{"formula": "trigonal MnCd2I6", "sg": "P-31m, trigonal", "xc": "r2SCAN+rVV10", "density [g/cm³]": 5.470, "mean distance to the nearest neighbour [Å]": 2.931, "lattice constant a [Å]": 7.285, "lattice constant c [Å]": 6.877, "mean distance from the Cd site to its 6 nearest neighbours [Å]": 2.989}
{"formula": "RbAu3Si", "sg": "R3m", "case": "+0.5% biaxial strain in the (11-20) plane", "xc": "PET-OMat-S (machine-learned potential)", "energy relative to the unstrained cell [meV/atom]": 0.298, "mean in-plane stress, positive in tension [GPa]": 0.391}
{"formula": "tetragonal AlZr2", "sg": "I4/mcm, tetragonal", "case": "uniaxial [100] strain of +1.5%", "xc": "HSE06", "calculated band gap [eV]": 0.00, "measured": "unstrained AlZr2 (phase not stated): band gap 0 eV (metallic, no gap)"}
{"formula": "cubic RuNbK2O6", "sg": "Fm-3m, cubic", "xc": "PBEsol+SOC", "density of states within about 0.2 eV of the Fermi level [states/eV per atom]": 0.507}
{"formula": "PtPdIn", "sg": "C2/m", "case": "+3.6% shear strain between [010] and [001]", "xc": "HISS", "density of states within about 0.2 eV of the Fermi level [states/eV per atom]": 0.226, "energy relative to the unstrained cell [meV/atom]": 4.672, "shear stress [GPa]": 2.525}
{"formula": "rhombohedral HfZnO3", "sg": "R-3, rhombohedral", "xc": "HSEsol", "calculated band gap [eV]": 5.62}
{"formula": "hexagonal MoZrCN", "sg": "P-6, hexagonal", "xc": "PBEsol", "bulk modulus [GPa]": 253}
{"formula": "trigonal CdSr2I6", "sg": "P-31m, trigonal", "xc": "LDA", "mean electron mass [electron masses]": 0.36}
{"formula": "monoclinic AgCrSe4", "sg": "P2/m, monoclinic", "xc": "LDA", "density of states within about 0.4 eV of the Fermi level [states/eV per atom]": 0.395, "largest spin moment on one atom [μB]": 2.630}
{"formula": "MgY4Se7", "sg": "Cm", "xc": "AM05", "remark": "doubtful: it includes the strain energy of another functional's geometry", "energy of formation [eV per atom]": -1.83}
{"formula": "tetragonal SnAl2ZnN4", "sg": "I-42m, tetragonal", "xc": "PBEsol", "hole mass (harmonic mean over directions) [m_e]": 0.429, "shear modulus (Hill average) [GPa]": 88.47, "Young's modulus (Hill average) [GPa]": 227.0, "elastic constant C11 [GPa]": 239.0, "elastic constant C12 [GPa]": 141.4}
{"formula": "B20 ruthenium monosilicide", "case": "uniaxial [001] strain of -3%", "xc": "rVV10", "volume [Å³ per atom]": 13.4}
{"formula": "orthorhombic Al2InAs3", "sg": "Imm2, orthorhombic", "case": "under an applied pressure of 1 GPa", "xc": "HSE06", "calculated smallest direct gap [eV]": 2.012}
{"formula": "trigonal CdMgSSe", "sg": "P3m1, trigonal", "case": "under biaxial strain of +3% in the (0001) plane, other dimensions fixed", "xc": "HSE06", "calculated smallest direct gap [eV]": 2.187}
{"formula": "hexagonal AlInSc4", "sg": "P-6m2, hexagonal", "xc": "WC", "density of states within about 0.2 eV of the Fermi level [states/eV per atom]": 1.385}
{"formula": "tetragonal GaInNa2S4", "sg": "I-42m, tetragonal", "xc": "PBEsol", "hole mass (harmonic mean over directions) [m_e]": 1.366, "shear modulus (Hill average) [GPa]": 8.08, "Young's modulus (Hill average) [GPa]": 22.78, "elastic constant C11 [GPa]": 48.97, "elastic constant C12 [GPa]": 44.89}
{"formula": "monoclinic AlGa2InN2P2", "sg": "Pm, monoclinic", "xc": "WC", "energy of formation [eV per atom]": -0.27}
{"formula": "hexagonal Zn3Pt", "sg": "P-6m2, hexagonal", "xc": "HSE06", "calculated band gap [eV]": 0.00}
{"formula": "hexagonal Ti2CP", "sg": "P6_3/mmc, hexagonal", "xc": "r²SCAN", "density [g/cm³]": 4.567, "mean distance to the nearest neighbour [Å]": 2.261, "lattice constant a [Å]": 3.198, "lattice constant c [Å]": 11.39, "mean distance from the Ti site to its 3 nearest neighbours [Å]": 2.181}
{"formula": "gray arsenic", "xc": "r2SCAN+D3(BJ)", "remark": "without LO-TO splitting", "top optical phonon [cm⁻¹]": 260, "measured": "highest zone-centre phonon 257 cm⁻¹ (A1g mode, crystalline As, Raman spectroscopy)"}
{"formula": "monoclinic Hf2SSe3", "sg": "C2/m, monoclinic", "xc": "PET-MAD-S 1.6+D3(BJ) (machine-learned potential)", "bulk modulus [GPa]": 34}
{"formula": "MgScZn2", "sg": "Fm-3m", "xc": "HSEsol", "volume [Å³ per atom]": 17.3}
{"formula": "trigonal CuPdSb2", "sg": "P-3m1, trigonal", "case": "with the lattice vectors of PdAuSb2", "xc": "PBEsol", "density of states within about 0.2 eV of the Fermi level [states/eV per atom]": 0.399, "mean Fermi velocity [10⁵ m/s]": 7.319, "Drude plasma energy (mean over directions) [eV]": 6.107, "Drude plasma energy (in the basal plane) [eV]": 6.476, "Drude plasma energy (along c) [eV]": 5.293, "resistivity times mean free path, ρλ (mean over directions) [10⁻¹⁶ Ω m²]": 11.83}
{"formula": "rhombohedral CdPbSe2", "sg": "R-3m, rhombohedral", "case": "uniaxial [0001] strain of -1%", "xc": "PET-MAD-S 1.6 (machine-learned potential)", "energy relative to the unstrained cell [meV/atom]": 0.466, "uniaxial stress, positive in tension [GPa]": -0.572}
{"formula": "SrPd4O8", "sg": "R-3m", "xc": "PBEsol", "lowest optical phonon at the zone centre (negative if imaginary) [cm⁻¹]": -160.2}
{"formula": "tetragonal Zn4Hg3Se7", "sg": "I-4m2, tetragonal", "case": "with the lattice vectors of Hg3Zn4S7", "xc": "HSE06", "calculated smallest direct gap [eV]": 1.478}
{"formula": "tetragonal MgGeP2 (magnesium germanium diphosphide)", "sg": "P-4m2, tetragonal", "case": "uniaxial [100] strain of -1.5%", "xc": "r²SCAN", "lowest optical phonon at the zone centre (negative if imaginary) [cm⁻¹]": 106.0}
{"formula": "La2P", "sg": "Pnnm", "xc": "HSE12s", "elastic Debye temperature [K]": 203.8}
{"formula": "monoclinic Al2Te2ClBr", "sg": "Cm, monoclinic", "xc": "HSE06+D3", "calculated smallest direct gap [eV]": 3.180}
{"formula": "tetragonal VLiBeO4", "sg": "I-4, tetragonal", "xc": "r²SCAN", "energy of formation [eV per atom]": -2.65}
{"formula": "monoclinic Ge5Si3", "sg": "Cm, monoclinic", "case": "(010) in-plane biaxial strain of -2%", "xc": "Tersoff (force field)", "volume [Å³ per atom]": 21.0}
{"formula": "rhombohedral In4CdP4S", "sg": "R3m, rhombohedral", "xc": "HLE16", "mean electron mass [electron masses]": 0.12}